DFT results

Within r²SCAN, Cu2CoGeO5 [C2/m, no. 12] (remark: doubtful) is found to have a N(E) within ~0.4 eV of EF of 0.365 states/eV per atom and a spin polarisation in the vicinity of the Fermi level of -34.14 %. A 2D sheet of CrPS3Te [C2/m, no. 12] (1 layer) was studied in LDA, where its electron effective mass m* equals 0.62 m0. Within PET-OMat-S (machine-learned potential), Ca2Mg6Y [P6/mmm, no. 191] is found to have a heat of formation of -0.06 eV atom⁻¹. LiZrCu3Au [R3m, no. 160] was studied in r²SCAN, where its heat of formation equals -0.20 eV atom⁻¹. MnCo4Al5 [P4/mmm, no. 123] was studied in r²SCAN (remark: doubtful), where its N(E) within ~0.2 eV of EF equals 0.337 states/eV per atom, its spin polarisation in the vicinity of the Fermi level equals 5.82 % and its maximum site-projected spin moment equals 2.811 Bohr magnetons. A neutral Sn vacancy (site 2 of 5) in ordered Sn0.5Ge0.4Si0.1 [Cm, no. 8] (30-atom cell, from the pure elements) was studied in PET-OMAD-S (machine-learned potential), where its defect formation energy equals 1.31 eV. Within GGA-PBEsol, Ni3Cu5In4 [P-3m1] (remark: without LO-TO splitting) is found to have an ω_max(Γ) of 216 cm⁻¹. Neutral antisite In on the As sublattice (site 2 of 2) in InAl4As2Sb3 [Cm, no. 8] (30-atom cell, from the pure elements) was studied in PET-OMAD-S (machine-learned potential), where its defect formation energy equals 2.70 eV. a (11-20)-oriented RhCoCu2Al6 surface [P3m1, no. 156] (4.1 Å film) was studied in vdW-DF (remark: doubtful), where its N(E) within ~0.2 eV of EF equals 0.595 states/eV per atom. Within HSE06, a neutral Ga-on-Hf antisite (6-fold site) in Hf3GaC2 [P63/mmc] (36-atom cell) is found to have a N(E) within ~0.4 eV of EF of 0.201 states/eV per atom. a (110)-oriented Hf4MoPd surface [P4/mmm, no. 123] (7.0 Å film) was studied in r2SCAN+D3(BJ), where its N(E) within ~0.2 eV of EF equals 0.964 states/eV per atom. Cr2NiB2 [Immm, no. 71] was studied in HSE06, where its N(E) within ~0.4 eV of EF equals 0.341 states/eV per atom.